First-principles data

## monoclinic K3Tl2Br5 in C2/m
r2SCAN+rVV10 results
hole mass (at 8° from the normal to the ab plane): 2.5 m_e
hole mass (along b): 2.9 m_e
hole mass (at 8° from a): 15 m_e

## orthorhombic V12AuSi3 in Pmmm
r2SCAN results
states at Fermi level with spin-orbit coupling: 1.15 per eV per atom

## Rb2Bi2(SeO3)3F2 in Cm
r2SCAN results
mean Bader charge (Rb): 0.89 e
mean Bader charge (Bi): 2.13 e
mean Bader charge (Se): 2.02 e
mean Bader charge (O): -1.17 e
mean Bader charge (F): -0.79 e

## monoclinic NiP4O11 in P21/c
r2SCAN+U shifted to the HSE06 gap results
refractive index at long wavelengths: 1.58
electronic permittivity: 2.50
refractive index at 589 nm: 1.59
birefringence at long wavelengths: 0.013
birefringence at 589 nm: 0.013
Abbe number: 75

## tetragonal ScMg2Zn3 in P4/mmm
r2SCAN results
volume: 17.6 Å³/atom

## tetragonal Hf4Fe3Cu in P4/mmm
r2SCAN results
elastic constant (C11): 249 GPa
elastic constant (C12): 79.3 GPa
elastic constant (C13): 95.7 GPa
elastic constant (C33): 251 GPa
elastic constant (C44): 61.0 GPa
elastic constant (C66): 57.4 GPa

## MnSnO4 in I-4m2
r2SCAN+U results
interband ε2 (0.5 eV): 5.0
interband ε2 (0.75 eV): 4.4
interband ε2 (1 eV): 5.9
interband ε2 (1.25 eV): 4.0
interband ε2 (1.5 eV): 1.0
interband ε2 (2 eV): 2.5

## orthorhombic Zr3Pt3Zn2Al in Amm2
r2SCAN results
bulk modulus: 162 GPa

## RuH2Cl6 in C2/c
r2SCAN+rVV10 results
calculated least direct gap: 0.30 eV

## monoclinic Sn2WF8 in C2/m
r2SCAN+U+rVV10 shifted to the HSE06 gap results
refractive index at 589 nm (at 34° from c): 1.77
refractive index at 589 nm (along b): 1.85
refractive index at 589 nm (at 17° from a): 1.92

## monoclinic GdSBr in P21/c
r2SCAN+rVV10 results
mean Bader basin volume (Gd): 16.9 Å³
mean Bader basin volume (S): 28.0 Å³
mean Bader basin volume (Br): 33.8 Å³

## cubic La3Ni4Ga4 in I-43m
r2SCAN results
electrons per atom (filled shells, La 5d): 2.3
band centre from the Fermi level (filled shells, La 5d): -2.40 eV
electrons per atom (filled shells, La 4f): 0.2
band centre from the Fermi level (filled shells, La 4f): -1.52 eV
electrons per atom (filled shells, Ni 3d): 8.8
band centre from the Fermi level (filled shells, Ni 3d): -2.08 eV

## monoclinic CsRb2Pb2F7 in C2/m
r2SCAN shifted to the HSE06 gap with spin–orbit coupling results
refractive index at long wavelengths: 1.63
electronic permittivity: 2.66
refractive index at 589 nm: 1.67
birefringence at long wavelengths: 0.006
birefringence at 589 nm: 0.006
Abbe number: 24

## triclinic CuSe6F2 in P-1
HSE06 results
calculated band gap: 1.56 eV

## tetragonal ScCoGa5 in P4/mmm
r2SCAN results
nearest neighbours (Co–Ga): 2.42 Å
nearest neighbours (Ga–Ga): 2.57 Å
nearest neighbours (Sc–Ga): 2.86 Å

## monoclinic Sr2CaOsO6 in P21/c
r2SCAN shifted to the HSE06 gap results
refractive index at 589 nm (at 7° from c): 0.51
refractive index at 589 nm (along b): 1.49
refractive index at 589 nm (nearly perpendicular to the bc plane): 3.51

## rhombohedral Ra4LuIr3O12 in R-3m
r2SCAN results
electrons per atom (filled shells, O 2p): 5.0
band centre from the Fermi level (filled shells, O 2p): -3.81 eV

## tetragonal SrTiPt in P4/nmm
r2SCAN results
elastic constant (C11): 121 GPa
elastic constant (C12): 47.9 GPa
elastic constant (C13): 38.9 GPa
elastic constant (C33): 47.3 GPa
elastic constant (C44): 25.9 GPa
elastic constant (C66): 27.7 GPa

## orthorhombic In3GeO6 in Cmc21
r2SCAN results
wavelength (dip in reflectance): 580 nm
reflectance (dip in reflectance): 1 %

## monoclinic Ba3Mg7Ga4 in C2/m
r2SCAN results
mean Bader basin volume (Ba): 29.4 Å³
mean Bader basin volume (Mg): 13.9 Å³
mean Bader basin volume (Ga): 48.0 Å³

## hexagonal Ni3InGa2 in P6/mmm
r2SCAN results
field gradient Vzz (Ni): 2.58 ×10²¹ V/m²
field gradient's asymmetry (Ni): 0.48
quadrupole coupling size (Ni): 10.1 MHz
highest NQR line (Ni): 5.25 MHz
field gradient Vzz (In): 35.5 ×10²¹ V/m²
field gradient's asymmetry (In): 0.00

## tetragonal Cs2PtCl4 in P4/mmm
r2SCAN+rVV10 results
mean electron effective mass: 1.20 m_e

## monoclinic BaAg3Si2 in C2/m
r2SCAN results
states at the Fermi level: 0.48 per eV per atom

## monoclinic TiW3P4 in Pm
r2SCAN results
plasma frequency: 3.04 eV
rms Fermi velocity: 3.18 ×10⁵ m/s
resistivity times mean free path: 18.3 ×10⁻¹⁶ Ω m²
lowest plasma frequency: 2.55 eV
highest plasma frequency: 3.36 eV
resistivity times mean free path along best axis: 16.2 ×10⁻¹⁶ Ω m²

## tetragonal Pd4Cu5Au in P4/mmm
r2SCAN results
states at the Fermi level per eV per atom of its element (Pd 4d): 0.24
states at the Fermi level per eV per atom of its element (Cu 3d): 0.17
states at the Fermi level per eV per atom of its element (Au 5d): 0.052

## triclinic C13H10Br2FNO in P-1
r2SCAN+rVV10 shifted to the HSE06 gap results
refractive index at 589 nm (at 37° from a): 1.78
refractive index at 589 nm (at 20° from c): 1.89
refractive index at 589 nm (at 7° from b): 2.04

## full-Heusler Ni2TiSn
r2SCAN results
plasma frequency: 3.76 eV
rms Fermi velocity: 3.64 ×10⁵ m/s
resistivity times mean free path: 12.9 ×10⁻¹⁶ Ω m²

## tetragonal BaAu2GaGe in P4/nmm
r2SCAN results
volume: 22.9 Å³/atom

## Sr2Ag2In3 in C2/m
r2SCAN results
resistivity times mean free path along worst axis: 29.4 ×10⁻¹⁶ Ω m²

## hexagonal Sc4GaSiN2 in P-6m2
r2SCAN results
interband ε2 (3 eV): 8.8
interband ε2 (5 eV): 8.5

## monoclinic RhPdGe2 in P21/m
r2SCAN results
field gradient Vzz (Rh): -4.54 ×10²¹ V/m²
field gradient's asymmetry (Rh): 0.53
field gradient Vzz (Pd): 4.73 ×10²¹ V/m²
field gradient's asymmetry (Pd): 0.64
quadrupole coupling size (Pd): 75.5 MHz
highest NQR line (Pd): 21.2 MHz

## orthorhombic TlSrAlF6 in Imma
r2SCAN results
electrons per atom (filled shells, F 2p): 5.7
band centre from the valence band top (filled shells, F 2p): -2.55 eV